Computed values

Formula	Space group	Case	Functional	Remark	Result
ZnLaYAl	F-43m	-	DFT (r2SCAN)	-	density of states within about 0.2 eV of the Fermi energy 0.699 states/eV per atom; average band velocity magnitude at EF 3.418 10⁵ m/s
Ag3TaSe4	P-43m	-	DFT (PBEsol)	-	volume 28.5 Å³ per atom
Pb2GeSiO8	C2/m	on the lattice of Sn2GeSiO8	r2SCAN+rVV10	doubtful: a control may not isolate what it is meant to, or may not be quite as described	theoretical smallest valence-to-conduction band gap at the same k-point 1.771 eV
PdNi3Si2	P4mm	-	DFT (r2SCAN)	-	ρ 7.841 g/cc; mean nearest-neighbour (NN) spacing 2.281 angstrom; unit-cell parameter a 3.474 angstrom; length of lattice vector c 5.944 angstrom; mean bond length between the Pd site and its 13 nearest neighbours 2.730 angstrom
CdGa2GeAs4	I-42m	-	TASK	-	directionally averaged hole effective mass (harmonic mean) 0.162 m₀
SrAg2Si2	I4/mmm	-	DFT (PBEsol)	-	density of states within about 0.2 eV of the Fermi energy 0.296 states/eV per atom; direction-averaged Drude plasma frequency 5.354 eV; in-plane Drude plasma frequency 5.045 eV; Drude plasma energy ħω_p along the c axis 5.925 eV; orientationally averaged ρλ figure of merit 15.15 10⁻¹⁶ Ω m²; ρλ perpendicular to the c-axis 16.89 10⁻¹⁶ Ω m²
PtIrNi2Si2	P3m1	-	N12	doubtful: it relaxed to a cell whose proportions differ from the given one's by over 8%	formation energy from the elements -0.63 eV atom⁻¹
Ba2CaPbSe4	P2/m	-	LDA (VWN)	-	theoretical band gap Eg 1.92 eV